First-principles data

| formula | symmetry | case | method | remark | result |
|---|---|---|---|---|---|
| Ni$_{2}$CoRuSi$_{8}$ | P2/m | -4.5% biaxial strain in the (001) plane | PET-OMat-S (machine-learned potential) | - | energy relative to the unstrained structure 31.06 meV/atom; mean in-plane normal stress in the tension-positive convention -8.753 GPa |
| HgMgAg$_{2}$As$_{2}$S$_{6}$ | P1 | +1.5% uniaxial strain along [100] | PBEsol | - | energy relative to the unstrained structure 0.802 meV/atom; uniaxial stress (+ tensile, − compressive) 0.850 GPa |
| titanium(IV) oxide | P3$_{2}$21 | -1.5% biaxial strain in the (0001) plane | rigid-ion Morse (force field) | - | energy relative to the unstrained structure 1.629 meV/atom; mean in-plane normal stress in the tension-positive convention -0.753 GPa |
| MoWSe$_{4}$ | P2$_{1}$/m | +2.4% uniaxial strain along [100], other dimensions held | LDA | - | energy relative to the unstrained structure 7.576 meV/atom; uniaxial stress (+ tensile, − compressive) 4.839 GPa |
| La$_{2}$SSe$_{2}$ | P-6m2 | -1.2% biaxial strain in the (10-10) plane | r2SCAN | - | energy relative to the unstrained structure 2.187 meV/atom; mean in-plane normal stress in the tension-positive convention -0.854 GPa |
| K3Ta2NbO9 | P4/mmm | -1% biaxial strain in the (110) plane | MACE-MPA-0 (machine-learned potential) | - | energy relative to the unstrained structure 2.878 meV/atom; mean in-plane normal stress in the tension-positive convention -3.556 GPa |
| wurtzite lithium fluoride | - | +2% biaxial strain in the (11-20) plane, other dimensions held | PBEsol | - | energy relative to the unstrained structure 1.753 meV/atom; mean in-plane normal stress in the tension-positive convention 2.243 GPa |
| BST 50/50 | Fm-3m | -3% uniaxial strain along [001] | CHGNet 0.3.0 (machine-learned potential) | - | energy relative to the unstrained structure 8.159 meV/atom; uniaxial stress (+ tensile, − compressive) -7.339 GPa |
| InAl2N3 | Cmc21 | -1.5% uniaxial strain along [001] | PET-OMat-S (machine-learned potential) | - | energy relative to the unstrained structure 1.925 meV/atom; uniaxial stress (+ tensile, − compressive) -3.305 GPa |
| Bi$_{2}$Sb$_{2}$SeTe$_{5}$ | Cm | +4.5% uniaxial strain along [010], other dimensions held | PBE+D3(BJ) | - | energy relative to the unstrained structure 14.35 meV/atom; uniaxial stress (+ tensile, − compressive) 3.080 GPa |
| CsCl-type RbI | Pm-3m | +2% biaxial strain in the (001) plane, other dimensions held | PET-MAD-S 1.6+D3(BJ) (machine-learned potential) | - | energy relative to the unstrained structure 3.714 meV/atom; mean in-plane normal stress in the tension-positive convention 0.690 GPa |
| copper monoxide | P4$_{2}$/mmc | -4.5% biaxial strain in the (001) plane | PBE | doubtful | energy relative to the unstrained structure 32.10 meV/atom; mean in-plane normal stress in the tension-positive convention -9.518 GPa |
| PtSnZrSe$_{6}$ | R3 | -1.6% biaxial strain in the (0001) plane | rev-vdW-DF2 | - | energy relative to the unstrained structure 3.861 meV/atom; mean in-plane normal stress in the tension-positive convention -1.555 GPa |
| TiSn3S4Te4 | R3m | -0.8% biaxial strain in the (0001) plane | PET-OMat-S (machine-learned potential) | - | energy relative to the unstrained structure 0.448 meV/atom; mean in-plane normal stress in the tension-positive convention -0.320 GPa |
| zinc-blende gallium(III) antimonide | F-43m | +0.75% biaxial strain in the (110) plane | PET-OMat-S+D3(BJ) (machine-learned potential) | - | energy relative to the unstrained structure 1.024 meV/atom; mean in-plane normal stress in the tension-positive convention 0.764 GPa |
| Sn$_{6}$Re$_{6}$Lu | P6/mmm | -2.4% biaxial strain in the (0001) plane | PET-OMAD-S (machine-learned potential) | - | energy relative to the unstrained structure 27.61 meV/atom; mean in-plane normal stress in the tension-positive convention -10.41 GPa |